Computed values

## tetragonal Na$_{2}$O$_{4}$SiSr in No. 121
optB88-vdW results
electron effective mass: 0.42 electron masses

## MgCu2SiSe4 in I-42m
DFT-r2SCAN results
electron effective mass: 0.16 electron masses